Simulation summary

[r²SCAN with HSE06 band edges] ferroelectric LiTaO3, titanium-on-tantalum substitution (Ti_{Ta}): (3+/2+) triple donor level above the valence band = 1.00 eV, (3+/2+) triple donor level below the conduction band = 4.38 eV, (-/2-) double acceptor level above the valence band = 4.90 eV, (-/2-) double acceptor level below the conduction band = 0.48 eV
[DD-RSH-CAM] LiGaW2O8 (P2/c), nitrogen-on-oxygen substitution (N_{O}), 4g site at (0.39, 0.12, 0.91): (3+/2+) triple donor level above the valence band = 2.05 eV, (3+/2+) triple donor level below the conduction band = 3.85 eV, acceptor ionization energy (0/-) = 2.86 eV, (0/-) acceptor level below the conduction band = 3.04 eV
[r²SCAN with HSE06 band edges] Ba2Sn (Pnma), barium vacancy (V_{Ba}), 4c site (0.02, 0.25, 0.18), most favorable growth conditions for this defect: formation energy (charge +2, Fermi level at VBM) = 2.23 eV, formation energy (charge 0, Fermi level at VBM) = 1.73 eV, formation energy (charge -1, Fermi level at VBM) = 1.74 eV, formation energy (charge -2, Fermi level at VBM) = 1.76 eV
[r2SCAN meta-GGA] BaSrCaMgSi2O8 (P3m1), (10-11) surface, ending in half a plane of Mg over SrO2 and, on the other side, ending in half a plane of Mg over CaO2: surface energy averaged over both terminations = 1.26 J m⁻², directionally averaged mean tensile surface stress f = 0.2 N/m
[r²SCAN with HSE06 band edges] diamond cubic Si (Fd-3m), Pt on Si's site, in the growth that favours it most: formation energy (charge +2, Fermi level at VBM) = 1.22 eV, formation energy (charge +1, Fermi level at VBM) = 1.20 eV, formation energy (charge 0, Fermi level at VBM) = 1.55 eV, formation energy (charge -1, Fermi level at VBM) = 2.59 eV, formation energy (charge -2, Fermi level at VBM) = 4.01 eV
[r²SCAN+rVV10] (10-10)-oriented TlBi2 surface (P6/mmm), Tl termination above Bi: E_vac − E_F = 3.52 eV
[r²SCAN+rVV10] (001)-oriented ScPSe2S2 surface (P-1), S termination above Se, from the bulk band edges: E_vac − E_CBM = 4.76 eV
[r2SCAN meta-GGA] (10-10)-oriented Cu2InGaO4 surface (P-3m1), CuO2 termination above InGa, from the bulk band edges: ionization potential (IP) = 5.07 eV
[HSE06 hybrid DFT] Ta0.5Nb1.5O5 (C2/c), random solid solution: E_c(k ≈ (0.17, 0.44, −0.08)) − E_VBM = 4.28 eV, band gap to the lowest conduction band at (0.5, 0.5, 0) on the Brillouin zone boundary = 4.29 eV, E_c(k ≈ (0, 0.56, 0)) − E_VBM = 4.29 eV, band gap to the lowest conduction band at (1, 0, 0) on the Brillouin zone boundary = 4.41 eV
[r²SCAN with HSE06 band edges] Sr2SiS4 (P21/m), S vacancy, site 4f at 0.01 0.5 0.74, in the growth that favours it most (remark: further charges may be stable; By its imaginary polar vibration the perfect crystal would distort at 0 K, and these numbers are for the undistorted form): formation energy with the Fermi level at midgap = 1.51 eV
[HSE06 hybrid DFT] RhAs2 (P21/c), interstitial hydrogen atom (H_{i}) (remark: further charges may be stable): (+/-) transition level above the valence band = 0.64 eV, (+/-) transition level below the conduction band = 0.09 eV
[PBE0] wurtzite AlN (P63mc), silicon-on-aluminum substitution adjacent to the aluminum vacancy (Si_{Al}–V_{Al}) (remark: v_Al can rearrange into a lower defect): association energy for (Si_{Al}-V_{Al})•• formed from Si_{Al}• + V_{Al}• (positive means attraction) = -0.43 eV, association energy for (Si_{Al}-V_{Al})• formed from Si_{Al}• + V_{Al}× (positive means attraction) = 0.37 eV, association energy for (Si_{Al}-V_{Al})× formed from Si_{Al}• + V_{Al}′ (positive means attraction) = 1.04 eV, association energy for (Si_{Al}-V_{Al})′ formed from Si_{Al}• + V_{Al}′′ (positive means attraction) = 1.40 eV, association energy for (Si_{Al}-V_{Al})′′ formed from Si_{Al}• + V_{Al}′′′ (positive means attraction) = 1.83 eV
[r2SCAN meta-GGA] (11-20)-oriented AuRuF6 surface (R-3), F termination above F, F and AuRu, from the bulk band edges: ionization potential (IP) = 7.96 eV
[r2SCAN meta-GGA] (11-20)-oriented Sc4IrZnGa2 surface (R-3m), Sc4IrZnGa2 termination above Sc4IrZnGa2: direction-averaged surface stress (tensile positive) = 1.7 N/m
[r²SCAN with HSE06 band edges] LiBeP (P4/nmm), lithium antisite on the beryllium site (Li_{Be}), at the defect's most favorable μ limit: formation energy with the Fermi level at midgap = 0.00 eV
[r2SCAN meta-GGA] In2Si2O7 (C2/m), neutral indium vacancy (V_{In}), under indium-rich conditions: defect formation energy (no ionic relaxation) = 11.58 eV, change in net magnetic moment = 3 μ_B
[r²SCAN+U] Ba2VO(PO4)2 (C2/c), (110) surface, ending in O over O and BaO, from the bulk band edges: E_vac − E_CBM = 2.80 eV
[r2SCAN meta-GGA] rutile GeO2 (P42/mnm), F on O's site next to Si on Ge's site: E(d = 3.35 Å) − E(nearest pair) for q = +1 (lowest found) = 0.10 eV, E(d = 3.45 Å) − E(nearest pair) for q = +1 (lowest found) = 0.17 eV, E(d = 3.93 Å) − E(nearest pair) for q = +1 (lowest found) = 0.12 eV, E(d = 4.33 Å) − E(nearest pair) for q = +1 (lowest found) = 0.11 eV, E(d = 4.41 Å) − E(nearest pair) for q = +1 (lowest found) = 0.13 eV
[r2SCAN meta-GGA] (103)-oriented LaNiPtGa2 surface (P4/nmm), NiGa termination above Pt: direction-averaged surface stress (tensile positive) = 1.1 N/m
[r²SCAN+rVV10 with HSE06 band edges] anti-Ruddlesden–Popper Ca4Bi2O, bismuth vacancy (V_{Bi}): (2+/+) double donor level above the valence band = 0.39 eV, (2+/+) double donor level below the conduction band = 1.04 eV, (+/0) donor level above the valence band = 1.38 eV, donor ionization energy (+/0) = 0.05 eV
[HSE06 hybrid DFT] (001)-oriented scheelite-type KTcO4 surface, 2 O termination above KTc, from the bulk band edges: ionization potential (IP) = 8.74 eV
[r2SCAN meta-GGA] (10-10)-oriented EuZnGe surface (P63/mmc), a half-occupied layer of Eu termination above ZnGe: E_vac − E_F = 2.28 eV
[r2SCAN meta-GGA] HfZrO4 (Pc), magnesium-on-hafnium substitution adjacent to a magnesium-on-hafnium substitution (Mg_{Hf}–Mg_{Hf}), ordered mixed crystal (remark: the host may rearrange around Mg_Hf–Mg_Hf(0); the host may rearrange around Mg_Hf–Mg_Hf(-2)): (0/2-) transition level above the valence band = 0.50 eV
[r2SCAN meta-GGA] (001)-oriented SrGaH5 surface (Pnma), H (out of GaH3) termination above GaH2 (out of GaH3) and 2 H: computed band gap at the surface = 3.20 eV